{"formula": "LiGe2O2(AsO4)", "sg": "#15", "xc": "DFT (r2SCAN)", "avg. Bader vol. (Li) [Å3]": 3.1, "avg. Bader vol. (Ge) [Å3]": 7.6, "avg. Bader vol. (As) [Å3]": 13.1, "avg. Bader vol. (O) [Å3]": 14.2}
{"formula": "Cs2NaTlCl4", "sg": "#10", "xc": "r²SCAN+rVV10", "avg. Bader vol. (Cs) [Å3]": 38.5, "avg. Bader vol. (Na) [Å3]": 10.6, "avg. Bader vol. (Tl) [Å3]": 32.1, "avg. Bader vol. (Cl) [Å3]": 36.9}
{"formula": "CsBiMgI6", "sg": "#149", "xc": "r²SCAN+rVV10", "avg. Bader vol. (Cs) [Å3]": 40.9, "avg. Bader vol. (Bi) [Å3]": 24.4, "avg. Bader vol. (Mg) [Å3]": 6.6, "avg. Bader vol. (I) [Å3]": 53.1}
{"formula": "RbI3O8", "sg": "#81", "xc": "r²SCAN+rVV10", "avg. Bader vol. (Rb) [Å3]": 23.8, "avg. Bader vol. (I) [Å3]": 16.4, "avg. Bader vol. (O) [Å3]": 16.2}
{"formula": "RbNa3WO5", "sg": "C2/m", "xc": "DFT (r2SCAN)", "avg. Bader vol. (Rb) [Å3]": 23.9, "avg. Bader vol. (Na) [Å3]": 8.7, "avg. Bader vol. (W) [Å3]": 10.4, "avg. Bader vol. (O) [Å3]": 17.9}
{"formula": "La4Rh3Ga", "sg": "#25", "xc": "DFT (r2SCAN)", "avg. Bader vol. (La) [Å3]": 23.4, "avg. Bader vol. (Rh) [Å3]": 26.7, "avg. Bader vol. (Ga) [Å3]": 24.1}
{"formula": "Tl2NiVF6", "sg": "#225", "xc": "r²SCAN+U", "avg. Bader vol. (Tl) [Å3]": 24.1, "avg. Bader vol. (Ni) [Å3]": 8.7, "avg. Bader vol. (V) [Å3]": 10.1, "avg. Bader vol. (F) [Å3]": 12.5}
{"formula": "BaCu4S4", "sg": "#87", "xc": "DFT (r2SCAN)", "avg. Bader vol. (Ba) [Å3]": 24.9, "avg. Bader vol. (Cu) [Å3]": 12.9, "avg. Bader vol. (S) [Å3]": 23.2}